Crystal & Symmetry & System & Theory & Result \\
\hline
VFe2Pt9 & P4/mmm & neutral V-on-Pt antisite (site 1 of 4), 48-atom cell & r2SCAN meta-GGA & mean outward relaxation of the nearest neighbours around the defect -0.028 Å; maximum change in position of a host atom 0.073 Å \\
ramsdellite TiO$_{2}$ & - & Na dopant on a Ti site (NaTi), substituted fraction x = 1/8 & DFT (PBEsol) & substitutional energy 10.35 eV \\